Simulation summary

Compound & Symmetry & Theory & Remark & Result \\
\hline
Ba2YO3F & P4/nmm & HSE & - & calculated electronic band gap 4.94 eV \\
AuSn2Bi & R3m & GGA-PBEsol & without LO-TO splitting & maximum zone-center phonon frequency (no LO-TO splitting) 124 1/cm \\
Ti2Si & I4/mcm & DFT-LDA & - & DOS within ~0.4 eV of E$_F$ 0.707 states/eV per atom \\
orthorhombic IrAsTe & No. 29 & r²SCAN & - & calculated smallest direct gap 1.525 eV \\